Simulation summary

scalar-relativistic r²SCAN gives an isolated system of two neutral copper atoms (lowest-energy electronic solution found) a ΔE from the lowest to the next-lowest electronic configuration found at R = 0.25 Å of 0.41 eV, a ΔE from the lowest to the next-lowest electronic configuration found at R = 0.7 Å of 0.41 eV, a ΔE from the lowest to the next-lowest electronic configuration found at R = 0.8 Å of 0.91 eV, a ΔE from the lowest to the next-lowest electronic configuration found at R = 0.9 Å of 0.58 eV, a ΔE from the lowest to the next-lowest electronic configuration found at R = 1 Å of 0.06 eV and a ΔE from the lowest to the next-lowest electronic configuration found at R = 1.1 Å of 0.12 eV. hybrid DFT (HSE06) predicts that near-interface oxygen vacancy in a-SiO<sub>2</sub>/a-InGaZnO<sub>4</sub>, structural model 2 (interface 2, depth 4.4 Å into a-InGaZnO<sub>4</sub>, CN(Ga) = 1, CN(In) = 1, CN(Zn) = 1) (remark: one site in one model; shallow levels aren't counted; the defect moves or rebonds away from this site; a lower structure may be missing) has a stable charge state across the a-InGaZnO<sub>4</sub> band gap of 2 e. transition-state theory on HSE06-D3(BJ)//r²SCAN+rVV10 predicts that the reaction OH* + PhSH → SPh* + H2O (PhSH = benzenethiol) on non-crystalline Al<sub>2</sub>O<sub>3</sub> with 7.2 surface OH groups per square nanometer (in-plane cell area 1.11 nm², pressure of the gas 10 Pa) (remark: r2SCAN+rVV10 missed its lab check on sticking probabilities; a lower path may exist; one patch of a glass that a learned potential made; the slab has a lower form) has a log10 of the net rate per site in s⁻¹ at 150 °C, for this reaction in the absence of competing ones of 1.0, a log10 of the net rate per site in s⁻¹ at 250 °C, for this reaction in the absence of competing ones of 0.6, a log10 of the net rate per site in s⁻¹ at 350 °C, for this reaction in the absence of competing ones of 0.1 and a log10 of the net rate per site in s⁻¹ at 450 °C, for this reaction in the absence of competing ones of -0.2. DFT (r2SCAN) predicts that an O atom (bonded to 3 In; 3.85 Å from the defect) at interstitial H (charge -1; as H on metal; nearest metals Zn at 1.6 Å, In at 2.0 Å, In at 3.3 Å, Ga at 3.4 Å and In at 3.6 Å) in amorphous oxide with a metal composition of In:Ga:Zn = 2:2:1 (remark: not checked against measurements; a learned potential made the glass; usually not the lowest form at this charge; includes a lasting rearrangement of the glass; without the cell's charged background, about 0.2 eV higher per unit of positive charge; with the core hole its sign may differ) has an initial-state O 1s core-level binding energy shift relative to the O average in the defect-free film of -0.42 eV and an O 1s BE shift (initial state only, same atom, defective minus pristine) of -0.31 eV. r²SCAN ΔSCF on r²SCAN+rVV10 geometries predicts that a surface Ti atom (bonded to 8 Si, and to F of the adsorbate; level with the adsorbate-free surface's top heavy atom) beside intact adsorbed HF on bare C54-phase TiSi<sub>2</sub>(001) (adsorbate coverage of 0.64 per nm²) (remark: its lab check passed, but had no case like this; the thin slab distorts; the surface is metastable, as it has a lower form) has a binding energy offset of the titanium 2p3/2 photoemission peak from the substrate's own peak of 0.65 eV, a Ti 2p3/2 initial-state shift vs. the substrate line of 1.02 eV and a Ti 2p3/2 final-state shift vs. the substrate line of -0.37 eV. DFT (r2SCAN) gives Cu in solid solution in Ta (tantalum metal) in Im-3m, cubic (remark: this method missed its lab check on differences between solutes) an equilibrium activation enthalpy of vacancy-assisted diffusion, with its most stable site as the zero of energy of 3.93 eV. HSE06 (partly with r²SCAN force constants) + T-matrix and Boltzmann transport predicts that a Na<sub>Al</sub> center in zinc-blende aluminium phosphide in F-43m, cubic (q = -2, without phonon-carrier scattering) (remark: the same calculation in r2SCAN missed its lab check on dopants that give free carriers; the defect's scattering is probably a little low) has a defect concentration for a 10% reduction in lattice thermal conductivity at 300 K of 3.8e+18 per cm³ and a defect concentration for a 50% reduction in lattice thermal conductivity at 300 K of 6.8e+19 per cm³. transition-state theory on HSE06-D3(BJ)//r²SCAN+rVV10 gives the etch step (*Si)3Si• + C2F6(g) → (*Si)3SiF + CF3(CF2)(g) (the dangling bond taking F from C2F6) on F-terminated Si(111) with one F per top-layer Si atom (simulation cell with a 1.15 nm² cross-section parallel to the surface) (remark: this method missed its lab check on barriers; semilocal DFT tends to lower or remove radicals' barriers) a lg(r/s⁻¹) per free surface site at 25 °C, starting from the gas at a pressure of 1 Torr of -15.9, a lg(r/s⁻¹) per free surface site at 250 °C, starting from the gas at a pressure of 1 Torr of -8.0, a lg(r/s⁻¹) per free surface site at 600 °C, starting from the gas at a pressure of 1 Torr of -3.5, a log10 of the rate constant (s⁻¹) from the adsorbed state at 25 °C of -7.5 and a log10 of the rate constant (s⁻¹) from the adsorbed state at 250 °C of 1.4. rev-vdW-DF2 gives NH<sub>2</sub>* dissociation to NH* + H* at the (111) surface of iridium (remark: not checked against measurements) an energy change of the surface reaction, each species adsorbed on its own of -0.21 eV. one-shot HSE06 on r²SCAN+rVV10 orbitals and geometries gives a (0001) slab in vacuum with 4 cation layers cleaved from bulk wurtzite ZnO (space group P6_3mc) (2×2 cell, with 1 × (O²⁻ added on the positive face and O²⁻ taken off on the negative face) per 36 Å² cell) (remark: not checked against measurements; the k-mesh can miss a band edge) a χ (bulk CBM, P⁺ surface) of 5.22 eV and an E<sub>ea</sub> relative to the bulk conduction-band edge (negatively polarised face) of 5.26 eV. DFT-PBEsol gives GaN (wurtzite), Y content 33.3% of cation sites ((0001) film, -3% epitaxial strain, one Ga<sub>32</sub>Y<sub>16</sub>N<sub>48</sub> SQS supercell) (remark: the same calculation in r2SCAN+rVV10 missed its lab check) a high-frequency dielectric constant perpendicular to the c axis of 6.53 and an electronic contribution-only relative permittivity ε<sub>∞</sub>,33, 3 ∥ c of 6.65. RPBE//r²SCAN+rVV10 gives the reaction H* + H* → H2(g) (recombinative desorption) at two bonded surface atoms (Al-H and N-H) on otherwise clean AlN(10-10) (1.23 nm² cell) (remark: not checked against measurements) a net reaction energy to the desorbed, separated products of 1.41 eV, a reaction energy with products still adsorbed of 1.36 eV and an E<sub>des</sub> of the gaseous product of 0.05 eV.